An F atom (bonded to Si, and to Ga of the surface; F-Si 1.76 Å, F-surface Ga 2.04 Å) of intact adsorbed SiF4 on bare GaN(10-10) surface (adsorbate coverage of 1.01 per nm²) was studied in r2SCAN+rVV10 (remark: partly dissociated, with a bond stretched by over 18%), where its height above the topmost non-hydrogen atom of the adsorbate-free surface equals 1.5 Å.
A Ga atom (bonded to 4 O; 2.54 Å from the defect) at interstitial H (charge -1; as a hydroxyl; nearest metals Ga at 2.5 Å, Ga at 2.7 Å, Ga at 3.1 Å, Ga at 3.3 Å and Ga at 3.3 Å) in a-GaZnO (Ga:Zn = 2:1) was studied in r2SCAN meta-GGA (remark: such values missed their lab check; a learned potential made the glass; metals trap two of the electrons; includes a lasting rearrangement of the glass), where its ⁷¹Ga C_Q equals 29.9 MHz and its EFG asymmetry parameter η equals 0.49.
A Zn atom (neighbours O at 1.96, 1.99, 2.04 and 2.17 Å; nearest metal Zn at 3.00 Å; 2.27 Å from the defect) at interstitial H (charge +1; as a hydroxyl; nearest metals Zn at 2.3 Å, Zn at 2.5 Å, Ga at 2.6 Å, Zn at 2.8 Å and Zn at 2.9 Å) in a-GaZnO (Ga:Zn = 1:2) was studied in LAK on r2SCAN geometries (remark: such values missed their lab check; a learned potential made the glass), where its C_Q (e²qQ/h) of ⁶⁷Zn equals 23.8 MHz and its EFG asymmetry parameter η equals 0.40.
gaseous LaCp2(SH)⁺ (doublet, cation of: bis(cyclopentadienyl)(sulfanyl)lanthanum) was studied in ωB97X-D3(BJ), where its highest Hirshfeld spin population on one cyclopentadienyl ligand equals 0.38 and its sulfanyl ligand spin population (Hirshfeld) equals 0.60.
Within r2SCAN-D4//ωB97X-D3(BJ) (ωB97X-V for some structures), an intermediate of the gas-phase reaction Mo(N(CH3)2)4 + cyclo[OSiH2OSiH2] → Mo(OSiH2OSiH2N(CH3)2)(N(CH3)2)3 (singlet, with both the old and the new bonds; second reactant: a molecular model of a siloxane ring of two Si; surface modeled: silica) (remark: not checked against measurements) is found to have an enthalpy minus the summed enthalpies of the isolated reactants, all at 298 K of -77.7 kJ/mol.
Within r2SCAN+rVV10//rev-vdW-DF2, the bond scission of adsorbed SiHF2 that gives SiHF* and F* on rhodium (100) (remark: the same calculation in rev-vdW-DF2 missed its lab check; only an estimate, as no saddle converged; a reactant or product has no intact minimum; further bonds break past the saddle) is found to have an E_TS − E_IS, with the adsorbed reactant as initial state of 0.03 eV.
an Al vacancy close to the SiO2/Al0.25Ga0.75N interface for the two polar orientations of Al0.25Ga0.75N (5.8 Å from interface 1 toward the Al0.25Ga0.75N bulk, metal-polar (0001) Al0.25Ga0.75N/SiO2 boundary, bonds to 4 N) was studied in TASK (remark: one site in one model; shallow levels aren't counted; the defect moves or rebonds away from this site), where its equilibrium charge state with E_F = E_VBM of Al0.25Ga0.75N equals 3 e and its equilibrium charge state with E_F at the conduction band edge of Al0.25Ga0.75N equals -3 e.
strontium and silicon co-doped zinc blende AlN, 4.17 at.% Sr and 4.17 at.% Si on the cation sublattice (stress-free, Al44Sr2Si2N48 SQS supercell, one configuration) was studied in r2SCAN+rVV10 (remark: not checked against measurements), where its ΔE relative to wurtzite equals 66.6 meV per formula unit.
interstitial O near the interface of amorphous SiO2 on amorphous InGaZnO4 (1.2 Å into the amorphous InGaZnO4 from interface 1, bonded to 1 In + 1 O at charge +2, bonded to 2 Ga + 1 In at charge -2) was studied in TASK (remark: one site in one model; a metastable level in HSE06; the defect moves or rebonds away from this site; the same calculation in HSE06 missed its lab check), where its trap energy E_T − E_V for the 0/-1 transition, with respect to the a-InGaZnO4 valence band equals 1.15 eV.
Within DFT (PBEsol), the band of the bend of OH bonded to Si (mixed with the Si-O stretch of OH bonded to Si; motion of the slab's own bonds; 3 modes per cell) at the reacting site after the step O-SiMe3* + HfCl4 → O-HfCl3* + SiMe3Cl (earlier: SiMe3(NMe2) binds at O-H and loses NMe2 as HNMe2) on (101)-oriented alpha-cristobalite SiO2 with 4.9 Q3 Si-OH surface sites per nm² (simulation cell of 1.6 nm²) (remark: not checked against measurements; the product may have lower forms; less sure, as it couples to atoms that were held; rough, from few k-points) is found to have an infrared band strength per cell, summed over the two in-plane axes of 490 km/mol.
An In atom (neighbours O at 2.04, 2.08, 2.08 and 2.18 Å; H at 2.43 Å; nearest metal In at 2.99 Å; 2.21 Å from the defect) at an O vacancy holding one H (charge 0; as H on metal; the missing O was bonded to 3 In; nearest metals In at 2.1 Å, In at 2.1 Å, In at 2.2 Å, In at 3.1 Å and Zn at 3.5 Å) in a-InZnO (In:Zn = 5:1) was studied in r2SCAN meta-GGA (remark: a learned potential made the glass; the structure isn't a minimum in HSE06; it may ionize in a larger cell; this form is never the stable one in HSE06), where its s-projected atomic spin population (PAW sphere) equals 0.023 electrons, its p-orbital spin population in the atom's PAW sphere equals 0.025 electrons and its d-orbital spin population in the atom's PAW sphere equals 0.015 electrons.
Within r2SCAN with HSE06 band edges, the Fe(Nb) defect in ferroelectric LiNbO3 (remark: such peaks were too low in GaN; this method missed its lab check on levels) is found to have a luminescence band maximum for radiative capture of an electron by the defect with charge 0 of 1.68 eV.
Within B3LYP-D4/C-PCM, the second transition state in the aqueous cleavage of the Ge-O bond of Ge(GeH3)(OH)2-OGeH3 (a cluster model of germanium's native oxide) by HCl (3 further explicit waters, etchant at 1 mol/L, its parts already together, associative path; at this point: Ge-O breaks) is found to have a Ge–O(leaving group) distance of 2.813 Å and an imaginary frequency magnitude of 42 1/cm.
Within transition-state theory on PBE0-D3(BJ) with Lindemann falloff, the gas-phase reaction BH2N(C(CH3)(NCH3))(CH3) → CH3NC(CH3)NCH2 + BH3 (remark: the same calculation in ωB97M-V missed its lab check on main-group rates; the saddle lies below the separated products) is found to have an upper-limit log10 k (k in s⁻¹) at 300 °C with 100 Pa of N2 as bath gas of -8.2.
Within PBEsol on rescaled r2SCAN geometries, brittle cleavage on a (100) plane containing an interstitial hydrogen layer in Mo (Im-3m, no. 229) (H areal density 2.52 nm⁻², i.e. 1 per 4 in-plane primitive cells, uncharged cell, interlayer spacing 1.58 Å at the cut) (remark: may be of another magnetic state) is found to have a change in relaxed work of separation per H atom (bulk-to-surface segregation energy, negative if embrittling) of -1.30 eV and a relative change in relaxed cleavage energy compared with the pristine crystal of -7.5 %.
Within r2SCAN meta-GGA, an unsupported (0001) film with a thickness of 0.71 nm, made of WC (P-6m2, no. 187) (5-atomic-layer slab, W termination on both surfaces, ordered O overlayer adsorbed on the upper one at a coverage of 6.8 atoms/nm²) is found to have an optimized spacing between layers 1 and 2, counted from the top surface of 1.385 Å, an optimized spacing between layers 2 and 3, counted from the top surface of 1.431 Å and an optimized spacing between layers 3 and 4, counted from the top surface of 1.441 Å.